DFT results

Within r2SCAN, Fe₄Pt (I4/m) is found to have an EFG asymmetry parameter η at the Fe site of 0.08, a platinum electric field gradient (V_zz) of 13.4 ×10²¹ V/m² and an EFG asymmetry parameter η at the Pt site of 0.00.
Within r2SCAN+U, Ga₂MgO₈V₃ (C2/m) is found to have an EFG asymmetry parameter η at the Mg site of 0.07 and a gallium electric field gradient (V_zz) of -0.79 ×10²¹ V/m².
Within r2SCAN, Pd2Pt4Ag (C2/m) is found to have an EFG asymmetry parameter η at the Ag site of 0.24.
GeHfOs (P6̄2m) was studied in r2SCAN, where its EFG asymmetry parameter η at the Hf site equals 0.45, its osmium electric field gradient (V_zz) equals 13.1 ×10²¹ V/m² and its EFG asymmetry parameter η at the Os site equals 0.20.